| formula | symmetry | theory | result |
|---|---|---|---|
| CaMg5Ga2 | Immm | WC | N(E) within ~0.4 eV of EF 0.388 states/eV per atom |
| RbLi2BiCl6 | R-3 | r2SCAN meta-GGA | reciprocal of the direction-averaged inverse hole effective mass 3.725 m0; shear modulus (VRH average) 7.65 GPa; Young's modulus (Voigt–Reuss–Hill average) 19.67 GPa; single-crystal elastic constant C11 32.68 GPa; single-crystal elastic constant C12 11.02 GPa |